First-principles data

1. wurtzite GaN in P63mc, P on N's site next to a vacancy of N, charge 0, spin 1/2, about Cs symmetry: r²SCAN on HSE06 geometries net unpaired spin on all gallium atoms combined 0.62 electrons, net unpaired spin on all nitrogen atoms combined 0.38 electrons, net unpaired spin on all phosphorus atoms combined -0.01 electrons
2. monoclinic Ga1 In1 O4 Zn1 in P2/m, No. 10, nitrogen replacing oxygen, Ga/Zn order: rows, defect charge: +1, spin S: 1, site: O (2 × Ga, 2 × Zn, d_avg = 1.99 Å), approx. point group: Cs: PBEsol on HSE06 geometries (remark: this charge is never the stable one) net unpaired spin on all gallium atoms combined 0.00 electrons, net unpaired spin on all indium atoms combined 0.00 electrons, net unpaired spin on all nitrogen atoms combined 1.25 electrons, net unpaired spin on all oxygen atoms combined 0.60 electrons, net unpaired spin on all zinc atoms combined 0.15 electrons